Computed values

With r2SCAN shifted to the HSE06 gap, we obtain for In2IrO6 (#136) a computed onset above band gap of 0.22 eV, an onset of direct absorption at 10 per μm of 1.46 eV, a direct absorption at 589 nm of 38 per μm and an efficiency of an ideal solar cell 0.5 μm thick by direct absorption of 27.0 %.
Calculations on Rb3NpSb2Te6 (#12) with r2SCAN+rVV10 shifted to the HSE06 gap yield a computed onset above band gap of 0.21 eV, an onset of direct absorption at 10 per μm of 2.26 eV, a direct absorption at 589 nm of 0.32 per μm and an efficiency of an ideal solar cell 0.5 μm thick by direct absorption of 18.0 %.
Calculations on Li7AuN2 (#65) with r2SCAN shifted to the HSE06 gap+SOC yield a computed onset above band gap of 0.00 eV, an onset of direct absorption at 10 per μm of 1.27 eV, a direct absorption at 589 nm of 31 per μm and an efficiency of an ideal solar cell 0.5 μm thick by direct absorption of 2.3 %.
Calculations on RbCuWS4 (#11) with r2SCAN+rVV10 shifted to the HSE06 gap yield a computed onset above band gap of 0.43 eV, an onset of direct absorption at 10 per μm of 2.84 eV, a direct absorption at 589 nm of 0.00 per μm and an efficiency of an ideal solar cell 0.5 μm thick by direct absorption of 9.1 %.
Calculations on C10H2I2O2S2 (#14) with r2SCAN+rVV10 shifted to the HSE06 gap yield a computed onset above band gap of 0.10 eV, an onset of direct absorption at 10 per μm of 2.08 eV, a direct absorption at 589 nm of 11 per μm and an efficiency of an ideal solar cell 0.5 μm thick by direct absorption of 24.6 %.
With r2SCAN shifted to the HSE06 gap, we obtain for LaPN2 (#15) a computed onset above band gap of 0.86 eV, an onset of direct absorption at 10 per μm of 2.99 eV, a direct absorption at 589 nm of 0.00 per μm and an efficiency of an ideal solar cell 0.5 μm thick by direct absorption of 5.9 %.
With r2SCAN+U shifted to the HSE06 gap, we obtain for TlBiMn2O6 (R3) a computed onset above band gap of 0.31 eV, an onset of direct absorption at 10 per μm of 1.19 eV, a direct absorption at 589 nm of 36 per μm and an efficiency of an ideal solar cell 0.5 μm thick by direct absorption of 19.9 %.
With r2SCAN shifted to the HSE06 gap, we obtain for Ba7Ir(BO3)6 (#148) a computed onset above band gap of 0.85 eV, an onset of direct absorption at 10 per μm of 5.66 eV, a direct absorption at 589 nm of 0.025 per μm and an efficiency of an ideal solar cell 0.5 μm thick by direct absorption of 5.7 %.
Calculations on YbBr3 (C2/m) with r2SCAN+rVV10 shifted to the HSE06 gap yield a computed onset above band gap of 0.04 eV, an onset of direct absorption at 10 per μm of 2.58 eV, a direct absorption at 589 nm of 0.00 per μm and an efficiency of an ideal solar cell 0.5 μm thick by direct absorption of 11.9 %.
Calculations on In2Sn2S5 (#12) with r2SCAN+rVV10 shifted to the HSE06 gap yield a computed onset above band gap of 0.17 eV, an onset of direct absorption at 10 per μm of 2.18 eV, a direct absorption at 589 nm of 8.4 per μm and an efficiency of an ideal solar cell 0.5 μm thick by direct absorption of 22.4 %.
Calculations on GaAl2Te3 (#12) with r2SCAN+rVV10 shifted to the HSE06 gap yield a computed onset above band gap of 0.27 eV, an onset of direct absorption at 10 per μm of 2.95 eV, a direct absorption at 589 nm of 0.62 per μm and an efficiency of an ideal solar cell 0.5 μm thick by direct absorption of 17.3 %.
Calculations on Rb2SrCd2S4 (C2/m) with r2SCAN+rVV10 shifted to the HSE06 gap yield a computed onset above band gap of 0.15 eV, an onset of direct absorption at 10 per μm of 4.06 eV, a direct absorption at 589 nm of 0.00 per μm and an efficiency of an ideal solar cell 0.5 μm thick by direct absorption of 6.0 %.
With r2SCAN shifted to the HSE06 gap, we obtain for CuGa3P2Se2 (#115) a computed onset above band gap of 0.09 eV, an onset of direct absorption at 10 per μm of 2.75 eV, a direct absorption at 589 nm of 3.3 per μm and an efficiency of an ideal solar cell 0.5 μm thick by direct absorption of 26.9 %.
Calculations on PbAmF7 (#4) with r2SCAN shifted to the HSE06 gap yield a computed onset above band gap of 0.03 eV, an onset of direct absorption at 10 per μm of 2.18 eV, a direct absorption at 589 nm of 3.2 per μm and an efficiency of an ideal solar cell 0.5 μm thick by direct absorption of 22.2 %.
With r2SCAN+rVV10 shifted to the HSE06 gap, we obtain for C36H44 (#2) a computed onset above band gap of 0.06 eV, an onset of direct absorption at 10 per μm of 3.09 eV, a direct absorption at 589 nm of 0.00 per μm and an efficiency of an ideal solar cell 0.5 μm thick by direct absorption of 3.5 %.
Calculations on V3O4F2 (P-1) with r2SCAN+U shifted to the HSE06 gap yield a computed onset above band gap of 0.05 eV, an onset of direct absorption at 10 per μm of 1.88 eV, a direct absorption at 589 nm of 24 per μm and an efficiency of an ideal solar cell 0.5 μm thick by direct absorption of 26.4 %.
With r2SCAN+rVV10 shifted to the HSE06 gap, we obtain for RbLaMgTe3 (#63) a computed onset above band gap of 0.18 eV, an onset of direct absorption at 10 per μm of 3.02 eV, a direct absorption at 589 nm of 0.00 per μm and an efficiency of an ideal solar cell 0.5 μm thick by direct absorption of 8.8 %.
Calculations on Rb2Li2PuSe4 (#12) with r2SCAN+rVV10 shifted to the HSE06 gap yield a computed onset above band gap of 0.24 eV, an onset of direct absorption at 10 per μm of 2.17 eV, a direct absorption at 589 nm of 6.5 per μm and an efficiency of an ideal solar cell 0.5 μm thick by direct absorption of 24.1 %.
Calculations on Tl2SrNpS4 (#10) with r2SCAN+rVV10 shifted to the HSE06 gap yield a computed onset above band gap of 0.74 eV, an onset of direct absorption at 10 per μm of 3.08 eV, a direct absorption at 589 nm of 1.0 per μm and an efficiency of an ideal solar cell 0.5 μm thick by direct absorption of 12.3 %.
With r2SCAN+rVV10 shifted to the HSE06 gap, we obtain for K3La3PaS8 (#166) a computed onset above band gap of 0.20 eV, an onset of direct absorption at 10 per μm of 4.61 eV, a direct absorption at 589 nm of 1.2 per μm and an efficiency of an ideal solar cell 0.5 μm thick by direct absorption of 16.3 %.
Calculations on BiGaSe3 (#11) with r2SCAN+rVV10 shifted to the HSE06 gap yield a computed onset above band gap of 0.77 eV, an onset of direct absorption at 10 per μm of 2.37 eV, a direct absorption at 589 nm of 5.7 per μm and an efficiency of an ideal solar cell 0.5 μm thick by direct absorption of 13.7 %.
With r2SCAN+rVV10 shifted to the HSE06 gap, we obtain for ScH2Cl (#166) a computed onset above band gap of 0.16 eV, an onset of direct absorption at 10 per μm of 0.94 eV, a direct absorption at 589 nm of 11 per μm and an efficiency of an ideal solar cell 0.5 μm thick by direct absorption of 22.6 %.
With r2SCAN+rVV10 shifted to the HSE06 gap, we obtain for C19H15N3O2 (#2) a computed onset above band gap of 0.06 eV, an onset of direct absorption at 10 per μm of 2.71 eV, a direct absorption at 589 nm of 0.00 per μm and an efficiency of an ideal solar cell 0.5 μm thick by direct absorption of 6.9 %.
Calculations on Cu2MgSn3S8 (#166) with r2SCAN shifted to the HSE06 gap yield a computed onset above band gap of 0.14 eV, an onset of direct absorption at 10 per μm of 2.15 eV, a direct absorption at 589 nm of 7.4 per μm and an efficiency of an ideal solar cell 0.5 μm thick by direct absorption of 28.3 %.